Computed values

1. wurtzite ZnO in P63mc, Cu on Zn's site, charge +1, spin 1, about C1 symmetry, nucleus: Zn with 4 O at 1.95 to 2.05 Å, 3.22 Å from the atom with the most spin: HSE06 (remark: the isotropic part lacks core polarization) isotropic ⁶⁷Zn hyperfine coupling a -3.69 MHz, axial ⁶⁷Zn hyperfine coupling b (A∥ = a + 2b) 0.48 MHz
2. the gas-phase dissociation HfCl(OH)2 → HfCl(OH) + OH: CCSD(T)//ωB97X-D3(BJ) (remark: not checked against measurements; the spin-orbit correction may lower a closed shell slightly too much) bond dissociation energy at 0 K 5.45 eV
3. adsorbed SiCl4 on Rh(111): rev-vdW-DF2 (remark: this method missed its lab check on binding energies) harmonic free energy of adsorption at 10 Pa (200 °C) 0.61 eV, harmonic free energy of adsorption at 10 Pa (300 °C) 0.84 eV, harmonic free energy of adsorption at 10 Pa (400 °C) 1.07 eV
4. amorphous HfO2 with 6.7 F/nm², reaction Hf(C2H5)4* → Hf vacancy + Hf(C2H5)4(g) at a top Hf atom (originally bonded to 5 F and 1 O), 1.19 nm² surface cell: rev-vdW-DF2//r²SCAN+rVV10 (remark: not checked against measurements; a state may be metastable; one patch of a glass that a learned potential made; the surface is metastable, as it has a lower form) desorption energy of the etch product 2.29 eV
5. clean Mo(110) surface, surface Mo atom (bonded to H and 10 Mo, and to Si of the adsorbate; level with the adsorbate-free surface's top heavy atom) beside the adsorbed product of the step SiHMe3 → SiMe3* + H*, 0.89 nm⁻² coverage: r²SCAN on r²SCAN+rVV10 geometries (remark: the product may have lower forms) Bader charge of Mo (ground state) 0.16 e, Bader charge of Mo (with the core hole, counting its charge) -0.31 e
6. amorphous InGaZnO_x (In/Ga/Zn molar ratio 10/1/1), metal atom (of those within 4 Å) whose 1s level changes most at an O vacancy (charge +2): r2SCAN (remark: such values missed their lab check, which had only other elements; a learned potential made the glass; some sites aren't minima in HSE06; some sites include a lasting rearrangement of the glass) size of the quadrupole coupling C_Q of ¹¹⁵In (mean over 16 sites where that is In) 276 MHz, size of the quadrupole coupling C_Q of ¹¹⁵In (lowest of 16 sites where that is In) 95 MHz, size of the quadrupole coupling C_Q of ¹¹⁵In (highest of 16 sites where that is In) 549 MHz, scatter (1σ) of the size of the quadrupole coupling C_Q of ¹¹⁵In (over 16 sites where that is In) 128 MHz
7. gaseous PH2(OSiMe3)⁻, doublet, anion of: (trimethylsiloxy)phosphine: ωB97X-D3(BJ) (remark: the ion is at best metastable) P-H distance (center to ligand) 1.419 Å, P-O distance 2.401 Å, H-P-H angle 94 degrees, smallest H-P-O angle 81 degrees, largest H-P-O angle 83 degrees
8. gaseous WClBr2, name: dibromochlorotungsten: PBE0-D3(BJ)//ωB97X-D3(BJ) (remark: the doublet is spin-contaminated, so the true gap may differ much) electronic energy of the doublet relative to the quartet 0.59 eV
9. amorphous form of Ga2O3, O atom (bonded to 3 Ga; 3.60 Å from the defect) at interstitial H (charge -1; as a hydroxyl; nearest metals Ga at 2.0 Å, Ga at 2.5 Å, Ga at 2.5 Å, Ga at 3.1 Å and Ga at 3.7 Å): r2SCAN (remark: not checked against measurements; a learned potential made the glass; metals trap two of the electrons, and in HSE06 such forms are almost never as stable as charge +1; without the cell's charged background, about 0.2 eV higher per unit of positive charge; with the core hole its sign may differ) initial-state O 1s binding-energy shift (relative to its element's mean in the defect-free film) -0.53 eV, initial-state O 1s binding-energy shift (relative to the same atom without the defect) 0.05 eV
10. Si (silicon) in Fd-3m, As substituting for Si at the (111) coherent twin boundary, defect charge of +1: PBEsol on r²SCAN geometries (remark: not checked against measurements) segregation energy (on the site nearest the fault plane, negative if bound) -0.017 eV
11. amorphous InGaZnO_x (In/Ga/Zn molar ratio 5/1/6), O atom (bonded to 2 In and 2 Zn; 3.73 Å from the defect) at an O vacancy (charge +2; the missing O was bonded to 1 In and 3 Zn; nearest metals Zn at 1.8 Å, Zn at 2.4 Å, Zn at 2.5 Å, Zn at 2.9 Å and In at 3.2 Å): LAK on r²SCAN geometries (remark: such values missed their lab check; a learned potential made the glass) quadrupole coupling C_Q of ¹⁷O -2.25 MHz
12. reaction Ti(C6H6)2* → Ti(cyclo[CCHCHCHCHCH])(C6H6)* + H* on Si-terminated TiSi(210) (axes b < c < a): rev-vdW-DF2 (remark: this method missed its lab check) activation barrier from the adsorbed reactant 0.26 eV, energy of the transition state relative to the gas-phase reactant -0.77 eV
13. Sb on Ga's site in free-standing monolayer GaSe: rev-vdW-DF2 (remark: such values missed their lab check) transition level above valence band (+2/+1) -0.16 eV, transition level below conduction band (+2/+1) 2.02 eV, transition level relative to the vacuum level (+2/+1) -6.18 eV, transition level above valence band (+1/0) 0.43 eV, transition level below conduction band (+1/0) 1.44 eV, transition level relative to the vacuum level (+1/0) -5.59 eV
14. β-silicon nitride in P6_3/m, silicon–nitrogen divacancy (Vac_{Si}–Vac_{N}), charge 0, spin 1/2, on the N site with 3 Si at a mean 1.73 Å, about Cs symmetry, nucleus: Si with 4 N at 1.73 to 1.74 Å, 4.04 Å from the atom with the most spin, mean of 2 alike: PBEsol on HSE06 geometries net spin on the atom (in its Voronoi cell) 0.003 electrons
15. clean Ru(0001) surface, reaction [I]* + HfCp(NMe2)3 → NMe2* + [I]Hf(C5H5)(NMe2)2 (HfCp(NMe2)3 = (cyclopentadienyl)tris(dimethylamido)hafnium) at a full inhibitor layer of iodoethane (bound by EtI → C2H4* + I* + ½ H2; 2.5 per nm²), 10 Pa gas pressure, 1.57 nm² cell: transition-state theory on optB88-vdW//r²SCAN+rVV10 (remark: not checked against measurements; from a constrained structure, not a true saddle; with estimated vibrations) log10 of the rate constant of the reaction from the adsorbed state in s⁻¹ (250 °C) -12.8
16. hydrogen-passivated (2×1) reconstruction of the silicon (001) surface, outside the reaction site, reaction SnH3* + H* → SnH2* + H2(g) (elimination from an adsorbed fragment; the group's H leaves with the other site's H) at neighbouring atoms of two dimers in one row (Ge-SnH3 and Ge-H), 2.36 nm² surface cell: RPBE//r²SCAN+rVV10 (remark: not checked against measurements; a spin crossing wasn't calculated; its electronic state is in doubt; the path's product lies well above the lowest) reverse barrier (from the adsorbed products) 0.06 eV
17. freestanding Hf0.5Zr0.5O2 membrane with (112) faces and 8 cation layers, derived from the tetragonal P42/nmc polymorph, alternating Hf/Zr planes, NH replacing O at a coverage of 3 per 37 Å² per side, indexed to a 3.6 × 3.6 × 5.2 Å cell: r²SCAN on r²SCAN+rVV10 geometries (remark: not checked against measurements; rough, as the bare film leaves this phase) energy change from the bare film (per O replaced by NH, taking up NH3 and giving off H2O, negative if favorable) 1.034 eV
18. AsF(g) + e⁻ → As⁻(g) + F(g): PBE0-D3(BJ)//ωB97X-D3(BJ) (remark: not checked against measurements) thermochemical threshold energy at 0 K 3.37 eV
19. amorphous SiO2 surface bearing 4.1 OH groups per nm², (benzene)(1,3-cyclohexadiene)ruthenium adsorbed on a full inhibitor layer of acetic acid (bound by AcOH + OH* → C2H3O2* + H2O; 3.4 per nm²), 1.45 nm² supercell: HSE06-D3(BJ)//r²SCAN+rVV10 (remark: not checked against measurements; one patch of a glass that a learned potential made; the slab has a lower form) molecular adsorption energy (negative if bound) -0.79 eV
20. a-InZnO (In:Zn = 1:5), Zn atom (neighbours O at 1.94, 1.96, 1.96 and 2.14 Å; nearest metal Zn at 2.82 Å; 1.97 Å from the defect) at an O vacancy (charge +1; the missing O was bonded to 2 In and 2 Zn; nearest metals Zn at 2.0 Å, In at 2.3 Å, Zn at 2.5 Å, In at 2.9 Å and Zn at 3.3 Å): LAK on r²SCAN geometries (remark: not checked against measurements; a learned potential made the glass; it may ionize in a larger cell; the isotropic part lacks core polarization; this form is never the stable one in HSE06) isotropic ⁶⁷Zn hyperfine coupling 49.0 MHz, principal ⁶⁷Zn hyperfine value (smallest in size) 44.9 MHz, principal ⁶⁷Zn hyperfine value (middle in size) 47.1 MHz, principal ⁶⁷Zn hyperfine value (largest in size) 55.1 MHz
21. RuAl (ruthenium aluminide) in Pm-3m, freestanding 0.63-nm-thick (110)-oriented thin film, 3-atomic-layer slab, ordered H adsorption on the top side at a coverage of 7.9 × 10¹⁴ atoms/cm², conduction along [1-10] at 300 K: PBEsol on rescaled r²SCAN geometries (remark: not checked against measurements; functionals differ widely on its moments) ballistic conductance per width 6.12 G₀/nm, ballistic conductance per cross-sectional area 0.751 ×10¹⁵ S/m², ratio to the bulk's ballistic conductance per area 0.548, ratio to the bulk's conductivity (at the same constant relaxation time) 0.419, ratio to the clean film's ballistic conductance (along the same crystal direction) 0.824
22. tetragonal STO in I4/mcm, titanium vacancy defect (Vac_{Ti}), charge -1, spin 1/2, about C1 symmetry, nucleus: O with 1 O at 1.32 Å, 1 Ti at 2.39 Å and 4 Sr at 2.74 to 2.84 Å, 1.32 Å from the atom with the most spin: r²SCAN on HSE06 geometries (remark: this charge is never the stable one; the state is in doubt; some of the distortion may be the host's own) net spin on the atom (in its Voronoi cell) 0.423 electrons
23. Cu2O(100) with a bridging OH density of 5.6 nm⁻², as a model of the native oxide on Cu, reaction O-H* + Hf(NO3)4 → O-Hf(NO3)3* + HNO3, 10 Pa gas pressure, 1.43 nm² cell: transition-state theory on rev-vdW-DF2//r²SCAN+rVV10 (remark: this method missed its lab check on sticking probabilities) Arrhenius activation energy of the reaction from the adsorbed state (250 °C) 0.38 eV, log10 of the rate constant of the reaction from the adsorbed state in s⁻¹ (250 °C) 9.6, log10 of the reverse rate constant in s⁻¹ (250 °C) 12.5, log10 of the reaction probability per collision (250 °C) 0.0
24. ScAl2 in Fd-3m, scandium-on-aluminum antisite defect (Sc_{Al}): RPBE + dilute-defect thermodynamics (remark: not checked against measurements) effective formation energy at low temperature (stoichiometric crystal) 1.39 eV
25. a-InGaO (In:Ga = 1:1), O atom (bonded to 1 In and 2 Ga; 1.50 Å from the defect) at interstitial H (charge +1; as a hydroxyl; nearest metals Ga at 2.4 Å, Ga at 2.5 Å, In at 2.5 Å, In at 2.6 Å and Ga at 3.1 Å): LAK on r²SCAN geometries (remark: such values missed their lab check; a learned potential made the glass) quadrupole coupling C_Q of ¹⁷O 3.03 MHz
26. Si-Si bond cleavage in Si(SiH3)(OH)2-SiH3 (a cluster model of silicon) by OH⁻ in aqueous solution, microsolvated by 3 extra waters, 1 mol/L etchant, associative route: LC-ωPBE-D3(BJ)/SMD//B3LYP-D4 (remark: this method missed its lab check; the change with temperature is unreliable) log10 of the Eyring rate per bond in s⁻¹ (80 °C, 1 mol/L of etchant) 5.0
27. Hf0.5Zr0.5O2 with the monoclinic P21/c structure, Nd acceptors on 12.5% of the cation sublattice, O-site vacancies (3.12%) providing charge compensation, zero external stress, random alloy modelled by one Hf14Zr14Nd4O62 SQS: r2SCAN (remark: not checked against measurements) shortest edge of the pseudocubic cell 5.198 Å, middle edge of the pseudocubic cell 5.250 Å, longest edge of the pseudocubic cell 5.354 Å
28. otherwise H-terminated GaN(0001) under −1.5% in-plane strain, reaction CH3* + H* → CH4(g) (recombinative desorption) at two neighbouring top atoms (Ga-CH3 and Ga-H), H-covered to 0.75 monolayer, 1.02 nm² periodic surface cell: transition-state theory on rev-vdW-DF2//r²SCAN+rVV10 (remark: r2SCAN+rVV10 missed its lab check on barriers) log10 of the rate constant of crossing the barrier in s⁻¹ (700 °C) 1.1, log10 of the rate constant of crossing the barrier in s⁻¹ (900 °C) 3.2, log10 of the rate constant of crossing the barrier in s⁻¹ (1100 °C) 4.6
29. initially bare rutile SnO2(110), after adsorbing 1.6 HCl per nm², 1.29 nm² cell: r²SCAN+rVV10 (remark: sensitive to the slab's thickness) highest occupied level of the slab's upper half (relative to vacuum) -7.92 eV, lowest unoccupied level of the slab's upper half (relative to vacuum) -5.78 eV
30. α-AlF3(01-12) at its fivefold-coordinated site, reaction Al(NMe2)* + F* + Ga(NMe2)3(g) → Al(NMe2)2* + GaF(NMe2)2(g) at a top Al atom (originally bonded to 5 F), 1.92 nm² surface cell: HSE06-D3(BJ)//r²SCAN+rVV10 (remark: not checked against measurements; a state may be metastable) reaction energy of the ligand's uptake 0.91 eV
31. TiN(100) (clean surface), N atom (in N2; bonded to N) of reacted N2O (split into N2 (on Ti) and O (on Ti)), 0.86 nm⁻² coverage: r²SCAN ΔSCF on r²SCAN+rVV10 geometries (remark: its lab check passed, but had no case like this; other products may be lower) core-level N 1s binding energy (from the Fermi level, calibrated to one measured line) 399.80 eV, core-level N 1s binding-energy shift (relative to the substrate's own line) 2.58 eV, initial-state part of the N 1s shift (relative to the substrate's own line) 2.84 eV, final-state (screening) part of the N 1s shift (relative to the substrate's own line) -0.26 eV
32. clean Cu(111) surface, surface Cu atom (bonded to 9 Cu, and to Si of the adsorbate; 0.1 Å above the adsorbate-free surface's top heavy atom) beside reacted Si2Cl6 (split into Cl5Si2 (on Cu) and Cl (on Cu)), 1.14 nm⁻² coverage: RPBE ΔSCF on r²SCAN+rVV10 geometries (remark: its lab check passed, but had no case like this; other products may be lower) core-level Cu 2p3/2 binding energy (from the Fermi level, calibrated to one measured line) 932.64 eV, core-level Cu 2p3/2 binding-energy shift (relative to the substrate's own line) -0.17 eV